Simulation summary

Q: What does PBE give for the (11-20) surface of CoNiCu (P3m1) (6.2 Å film)?
A: The density of states within about 0.2 eV of the Fermi level is 1.108 states/eV per atom, the spin polarisation near the Fermi level is -69.02 % and the largest spin moment on one atom is 1.928 μB.

Q: What does LDA give for a sheet of MoPBr (R3m) (2 layers)?
A: The density of states within about 0.2 eV of the Fermi level is 0.539 states/eV per atom.

Q: What does PBE give for NiAl4 (R-3m)?
A: The density of states within about 0.2 eV of the Fermi level is 0.387 states/eV per atom.

Q: What does PBEsol give for a (001)-oriented film of Fe<sub>4</sub>Ni intermetallic (approx. thickness 7 Å, W instead of the outermost Fe)?
A: The density of states within about 0.2 eV of the Fermi level is 1.506 states/eV per atom, the spin polarisation near the Fermi level is -41.43 % and the largest spin moment on one atom is 1.855 μB.

Q: What does PBE give for delta′-NbN(11-20) surface (P6<sub>3</sub>/mmc) (6.0 Å thick film)?
A: The density of states within about 0.2 eV of the Fermi level is 0.677 states/eV per atom.

Q: What does PBE give for the (0001) surface of Mg3Au (P63/mmc) (17.1 Å film)?
A: The density of states within about 0.2 eV of the Fermi level is 0.344 states/eV per atom.

Task: estimate the PBE result for the (10-10) face of TaTiB<sub>2</sub> (tantalum titanium boride) (R-3m) (4.7 Å thick film).
Answer: density of states within about 0.2 eV of the Fermi level 0.623 states/eV per atom

Task: estimate the PBEsol result for FeCu (P4/mmm).
Answer: density of states within about 0.2 eV of the Fermi level 1.011 states/eV per atom, mean Fermi velocity 3.461 10⁵ m/s, spin polarisation near the Fermi level -57.99 %, shear modulus (Hill average) 62.07 GPa, Young's modulus (Hill average) 166.0 GPa and elastic constant C11 285.2 GPa

Task: estimate the LDA result for the (0001) surface of Nb2WMo2 (R-3m) (9.2 Å film).
Answer: density of states within about 0.2 eV of the Fermi level 0.888 states/eV per atom

Q: What does LDA give for ordered GaTe<sub>0.5</sub>Se<sub>0.5</sub> (Cm)?
A: The density of states within about 0.2 eV of the Fermi level is 0.019 states/eV per atom.

Q: What does r2SCAN give for the (10-10) surface of MnNbC2 (P63/mmc) (7.3 Å film) (remark: doubtful)?
A: The density of states within about 0.2 eV of the Fermi level is 0.484 states/eV per atom.

Task: estimate the vdW-DF result for the (100) face of CoNi<sub>6</sub> intermetallic (C2/m) (14.9 Å thick film).
Answer: density of states within about 0.2 eV of the Fermi level 1.372 states/eV per atom, spin polarisation near the Fermi level -76.64 % and largest spin moment on one atom 1.662 μB

Task: estimate the PBEsol result for TiNbRu<sub>2</sub> intermetallic (Fm-3m).
Answer: density of states within about 0.2 eV of the Fermi level 1.015 states/eV per atom and mean Fermi velocity 3.124 10⁵ m/s

Task: estimate the r2SCAN result for the (010) surface of TiW (Cmmm) (4.5 Å film).
Answer: density of states within about 0.2 eV of the Fermi level 1.817 states/eV per atom

Q: What does PBE give for CaFe<sub>2</sub>PAs(100) surface (I4mm) (5.9 Å thick film) (remark: doubtful)?
A: The density of states within about 0.2 eV of the Fermi level is 0.976 states/eV per atom.

Q: What does rVV10 give for the (001) face of TiCr<sub>2</sub>Si<sub>6</sub> (titanium chromium silicide) (C222) (6.3 Å thick film) (remark: doubtful)?
A: The density of states within about 0.2 eV of the Fermi level is 0.789 states/eV per atom.

Task: estimate the PBE result for hexagonal MoP(11-20) surface (8.1 Å thick film).
Answer: density of states within about 0.2 eV of the Fermi level 0.909 states/eV per atom

Task: estimate the PBE result for the (101) face of GdFe<sub>2</sub>Sb<sub>2</sub> (gadolinium iron antimonide) (I4/mmm) (3.8 Å thick film) (remark: doubtful).
Answer: density of states within about 0.2 eV of the Fermi level 1.052 states/eV per atom and spin polarisation near the Fermi level -26.65 %

Q: What does PW91 give for a (10-10)-oriented film of AuCuSn<sub>2</sub> intermetallic (approx. thickness 8 Å, Ag instead of the outermost Sn)?
A: The density of states within about 0.2 eV of the Fermi level is 0.344 states/eV per atom.

Task: estimate the PBE result for the (100) face of HfIrSi<sub>2</sub> (hafnium iridium silicide) (Pmn2<sub>1</sub>) (6.1 Å thick film).
Answer: density of states within about 0.2 eV of the Fermi level 0.546 states/eV per atom

Q: What does PBEsol give for the (101) face of La<sub>2</sub>Pd<sub>2</sub>Cd intermetallic (P4/mbm) (7.0 Å thick film)?
A: The density of states within about 0.2 eV of the Fermi level is 0.883 states/eV per atom.

Task: estimate the optB88-vdW result for TaNi3 (Pmmn).
Answer: density of states within about 0.2 eV of the Fermi level 0.621 states/eV per atom

Q: What does rSCAN give for the (100) surface of Ti2SiGe (Pmn21) (9.2 Å film)?
A: The density of states within about 0.2 eV of the Fermi level is 0.499 states/eV per atom.

Task: estimate the PBE result for the (10-10) face of LaPtIn intermetallic (P-62m) (6.7 Å thick film).
Answer: density of states within about 0.2 eV of the Fermi level 0.908 states/eV per atom